Calculated properties

formula & symmetry & theory & d$_{avg}$ (Si site to first-shell neighbours) [Å] \\
\hline
SiO2 & C2/m & DFT-PBEsol & 1.759 \\